According to r²SCAN, cleavage fracture on (111) planes in indium arsenide (InAs) (F4̄3m, #216) (interlayer spacing 2.65 Å at the cut, In termination on one face and As on the other) (remark: on a k-mesh that may miss the band edges) has a calculated Eg (rigid opening δ = 0.15 Å) of 0.00 eV, a calculated Eg (rigid opening δ = 0.3 Å) of 0.00 eV, a calculated Eg (rigid opening δ = 0.45 Å) of 0.00 eV, a calculated Eg (rigid opening δ = 0.6 Å) of 0.00 eV, a calculated Eg (rigid opening δ = 0.8 Å) of 0.00 eV and a calculated Eg (rigid opening δ = 1.05 Å) of 0.00 eV.